Computed values

compound; system; functional; remark; mean separation of the defect's sulfur atom from 3 neighbouring sulfur atoms [angstrom]
zinc-blende ZnS; S-on-Zn antisite defect (S_Zn), C3v-symmetric defect, net charge 0; RPBE at r2SCAN's lattice; "the structure may be metastable in r2SCAN; the structure changed as it relaxed; may depend on the cell's size and k-points"; 2.334